Q: What does r2SCAN molecular dynamics give for one impact of a neutral 50 eV Kr atom on HfO2(-111) (monoclinic, clean surface) (incident along the normal, aimed at a point 0.1 Å from the highest Hf atom, on a line that passes 1.69 Å from O at the top and 0.10 Å from Hf 0.9 Å below the top, slab at 0 K, depths below the host's highest atom, negative above it) (remark: one trajectory, not a mean)?
A: The distance from the projectile to the nearest atom at 40.2 fs is 1.94 angstrom, the distance from the projectile to the nearest atom at 55.8 fs is 2.65 angstrom, the distance from the projectile to the nearest atom at 70.2 fs is 3.30 angstrom and the distance from the projectile to the nearest atom at 83.5 fs is 3.64 angstrom.

Task: estimate the RPBE at r2SCAN's lattice result for a substitutional Mo impurity at the In site adjacent to interstitial O in c-In2O3 (charge +1, C1 symmetry, local vibrational mode: the highest of 6, mainly a stretch of Mo-O) (remark: its lab check passed, but had no case like this).
Answer: harmonic vibrational wavenumber 818 cm⁻¹

Q: What does rev-vdW-DF2 give for a bilayer of SnSSe (S-Sn-Se from the bottom) on PtSe2 in AbC BaC stacking (sites lettered from the bottom, anions in capitals, strained to a common lattice) (remark: not checked against measurements; sensitive to the choice of valence shells)?
A: The total energy minus that of the AbC AcB-stacked structure is -12.00 meV per unit cell and the interlayer spacing d (between the facing atomic planes) is 2.892 angstrom.

Q: What does HSE06 (partly with r2SCAN force constants) + T-matrix and Boltzmann transport give for the Cr interstitial in 4H-SiC (P63mc) (4H polytype, charge +1, 1 unpaired electron, no free-carrier scattering, 1e20 defects/cm³, 300 K, relaxation-time approximation) (remark: the same calculation in r2SCAN missed its lab check on dopants that give free carriers; the defect's scattering is probably a little low; leaves out scattering by the defect's spin or reorientation)?
A: The cut-off frequency below which phonon modes account for 50% of the lattice heat conduction is 3.3 THz and the phonon mean free path (MFP) at which cumulative κ reaches 50% of the total is 1100 nm.

Q: What does HISS give for substitutional Ga on the As site near the interface of Al2O3 on cation-terminated In0.5Ga0.5As(001) (4.7 Å into the In0.5Ga0.5As from interface 2, the lower cation-terminated (001) face of In0.5Ga0.5As against Al2O3, at a site bonded to 2 Ga + 2 In, Fermi level at the VBM of In0.5Ga0.5As, against α-Ga and grey As) (remark: one site in one model; a hybrid's energy for a metal is a doubtful reference; not checked against measurements)?
A: The formation energy of the +1 charge state is 2.34 eV, the formation energy of the -1 charge state is 2.92 eV and the formation energy of the -2 charge state is 3.80 eV.

Q: What does DD-r2SCAN give for a substitutional Cl impurity at the O site in cubic Y2O3 (net spin 0 μB at charge +1 and 1 μB at charge 0) (remark: from an extrapolated curve; such values missed their lab check)?
A: The Franck–Condon relaxation energy in charge state 0 after a vertical transition from charge state +1 is 1.32 eV and the Huang–Rhys factor in charge state 0, starting from the geometry of charge state +1 is 33.

Task: estimate the DD-PBE0 on HSE06 geometries result for a substitutional Al impurity at the La site adjacent to a substitutional Al impurity at the La site in hexagonal La2O3 (P-3m1) (charge +1, spin 1/2, about C1 symmetry, nucleus: Al with 4 O at 1.77 to 1.85 Å and 1 Al at 2.65 Å, part of the defect, 3.35 Å from the atom with the most spin) (remark: the isotropic part lacks core polarization).
Answer: isotropic hyperfine parameter a for ²⁷Al -1.72 MHz and b(²⁷Al) = (A_∥ − A_iso)/2 0.50 MHz

Task: estimate the RPBE//r2SCAN+rVV10 result for the reaction SiH3* → SiH2* + H* (decomposition of an adsorbed fragment; the group's H moves to a surface Ge atom that is three or more bonds from its site, and its Si atom bonds to a surface Ge atom that is two bonds from its site) at the two atoms of one dimer (Ge-SiH3 and Sn-H) on clean Ge(001)-(2×1) apart from the reaction site (2.56 nm² cell) (remark: not checked against measurements; a bare dimer is flat rather than buckled in some state).
Answer: reaction energy ΔE 0.65 eV and reaction energy to the product, at the best site found 0.05 eV

Q: What does DD-r2SCAN give for a substitutional Si atom adjacent to interstitial C in cubic diamond (C) (in its lowest form at each charge)?
A: The (2-/0) thermodynamic transition level above the valence band edge is 4.07 eV, the pressure coefficient of ε(0/-2) − E_V is 0 meV/GPa and the pressure derivative of the (0/-2) level depth below the conduction-band minimum is 5 meV/GPa.

Task: estimate the HISS result for a V_O+NH defect near the interface of a-SiO2 on β-Ga2O3(-201) (1.0 Å into the β-Ga2O3 from interface 1) (remark: one site in one model; the passivant doesn't stay bonded at the defect; not checked against measurements).
Answer: E_bind (>0 = bound) relative to free NH•, charge +2 before and after 1.85 eV, E_bind (>0 = bound) relative to free NH•, charge +1 before and after 5.21 eV, E_bind (>0 = bound) relative to free NH•, charge 0 before and after 7.57 eV, binding energy (positive if bound) relative to a free NH radical (Fermi level at mid-gap of β-Ga2O3) 4.02 eV and binding energy (positive if bound) relative to a free NH radical (Fermi level at the CBM of β-Ga2O3) 7.57 eV

Q: What does r2SCAN on PBEsol geometries give for Co_Ta at a ⟨100⟩-type edge dislocation in Ta (Im-3m) (Burgers vector ⟨100⟩, line along ⟨011⟩, glide plane (011), one defect per 9.3 Å of line) (remark: this method missed its lab check)?
A: The defect–dislocation binding energy, positive for attraction is 1.69 eV.

Task: estimate the CCSD(T)//ωB97X-D3(BJ) result for the gas-phase dissociation Zr(OEt)2 → Zr(OEt) + OEt (remark: not checked against measurements; a ground state's spin is unsure; a structure keeps a stray imaginary mode).
Answer: BDE(0 K) 4.94 eV

Task: estimate the harmonic transition-state theory on r2SCAN+rVV10//rev-vdW-DF2 result for surface reaction AlH(CH3)2* → AlH(CH3)* + CH3* over Al-terminated θ-CuAl2(001) pre-covered by 2.2 adsorbed dmap per square nanometre (1.83 nm² cell, dmap: 1-dimethylamino-2-propoxide) (remark: the same calculation in rev-vdW-DF2 missed its lab check on clean surfaces' barriers; the surface itself rearranges; the layer rearranges into a higher form than its reference, and a lower one may exist).
Answer: 300 °C reverse rate constant per site at unit coverages, log10(k/s⁻¹) 4.9 and common logarithm of the reaction probability per surface collision from the gas phase at 300 °C, layer blocking not included -0.2

Task: estimate the ωB97X-D3(BJ) result for the gas-phase oxidative addition of CH4 to the iridium complex Ir(hfac)(CO)2, yielding IrH(hfac)(CH3)(CO)2 (hfac: hexafluoroacetylacetonate).
Answer: entropy change of the reaction at 298 K and 1 bar -134.6 J/(mol K) and ZPE contribution to the enthalpy of reaction 3.0 kJ/mol

Q: What does r2SCAN on r2SCAN+rVV10 geometries give for a surface O atom (bonded to 3 W, and to Ti of the adsorbate; 0.1 Å above the adsorbate-free surface's top heavy atom; one of 2 alike) beside the adsorbed product of the step Ti(NMe2)4 → Ti(NMe2)3* + NMe2* on W(110), with half a layer of O in threefold hollows (2×1) (coverage 0.88 per nm²) (remark: the product may have lower forms)?
A: The initial-state Bader charge of O (no core hole) is -1.22 e, the final-state partial charge on O from Bader analysis, including the charge of the core hole is -0.81 e and the highest minus lowest initial-state O 1s core-level shift (CLS) among like atoms is 0.30 eV.

Q: What does DD-PBE0 on HSE06 geometries give for a substitutional Sr impurity at the Zr site adjacent to a substitutional Ta impurity at the Zr site in monoclinic ZrO2 (P21/c) (charge -2, spin 1/2, about C1 symmetry, nucleus: O with 3 Zr at 2.07 to 2.36 Å and 1 Ta at 2.27 Å, 2.27 Å from the atom with the most spin)?
A: The isotropic hyperfine parameter a for ¹⁷O is -0.25 MHz, the ¹⁷O anisotropic hfi parameter (A∥ − a)/2 is -3.37 MHz and the site spin magnetisation (Voronoi-cell integration) is 0.036 electrons.

Q: What does HSE06 give for N on O's site next to interstitial Cu in α-Al2O3 (R-3c) (charge +1, spin 1/2, about C1 symmetry, nucleus: Al with 5 O at 1.83 to 2.12 Å and 1 N at 1.88 Å, 2.8 Å from the atom with the most spin) (remark: the isotropic part lacks core polarization)?
A: The isotropic hyperfine parameter a for ²⁷Al is -7.51 MHz and the b(²⁷Al) = (A_∥ − A_iso)/2 is 0.56 MHz.

Task: estimate the r2SCAN+rVV10 result for the reaction Se-Se + HCl → Se-Cl + H-Se of one molecule with one Se-Se bond in amorphous As2Se3 (at one 2.36 Å bond picked for a low transition state, with the attacked Se bonded to 1 Se and 1 As, and the leaving Se to 1 Se and 1 As at an angle of 99° to the bond, at the transition state) (remark: a learned potential made the glass; other bonds change too; the highest of 2 saddles; a higher saddle may lie on the way).
Answer: distance between the attacked and leaving Se atoms 2.86 angstrom, d(Se–Cl) between the attacked atom and the Cl from the molecule 4.07 angstrom, internuclear distance r from the transferred H to the Cl of the attacking molecule 2.81 angstrom and distance between the leaving Se and the transferred H 1.48 angstrom

Q: What does rev-vdW-DF2 give for Al(CH3)3_ads + MoF6_ads → Al(CH3)3F_ads + MoF5_ads over Mo(111) (remark: this method puts whole depositions too far uphill)?
A: The reaction energy for separately adsorbed reactants and products is -1.21 eV.

Q: What does rev-vdW-DF2 give for an ordered monolayer of the thiol C6HF5S (R-SH → RS* + H*, R = pentafluorophenyl, H* on a surface anion) on bare wurtzite ZnO(10-10) (remark: this kind of calculation missed its lab check)?
A: The surface density that minimises the energy per adsorbed molecule (2.39, 2.98 and 3.98 compared) is 2.98 molecules/nm².

Q: What does DD-PBE0 on HSE06 geometries give for a substitutional Se atom adjacent to the Cl interstitial in diamond cubic Si (Fd-3m) (charge 0, spin 1/2, about Cs symmetry, nucleus: Si with 3 Si at 2.33 to 2.36 Å and 1 Se at 2.46 Å, with the most spin, mean of 2 alike) (remark: probably depends on the cell's size; sensitive to the k-mesh)?
A: The site spin magnetisation (Voronoi-cell integration) is 0.057 electrons.

Task: estimate the r2SCAN ΔSCF result for a Ga atom (neighbours O at 1.83, 1.94, 2.03 and 2.06 Å; H at 1.62 Å; nearest metal Ga at 3.06 Å; 1.62 Å from the defect) at an O vacancy holding two H (charge 0; as two H on metals; the missing O was bonded to 3 Ga; nearest metals Ga at 1.6 Å, Ga at 2.0 Å, Ga at 2.1 Å, Ga at 3.0 Å and Ga at 3.6 Å) in amorphous Ga2O3 (remark: not checked against measurements; a learned potential made the glass).
Answer: E_B(Ga 2p) − ⟨E_B(Ga 2p, defect-free film)⟩ -0.21 eV

Q: What does r2SCAN+rVV10 give for the reaction O-H* + V(NEtMe)4 → O-V(NEtMe)3* + HNEtMe (first ligand exchange) on α-cristobalite SiO2(101) terminated by 4.9 non-geminal single silanol groups per nm² (1.63 nm² cell) (remark: the saddle covers only a later part of the step)?
A: The Bader charge on the reacting O atom in the transition state is -1.59 e, the Bader charge on the reacting H atom in the transition state is 0.47 e, the Bader charge on the reacting V atom in the transition state is 1.89 e and the Bader charge on the reacting N atom in the transition state is -1.16 e.

Task: estimate the binary-encounter-Bethe (BEB) theory on Hartree-Fock orbitals with an ωB97M-V threshold result for gaseous Ge(OH)(hfac) (name: (hexafluoroacetylacetonato)(hydroxo)germanium) (remark: this method missed its lab check).
Answer: peak electron-impact TICS 19.1 Å²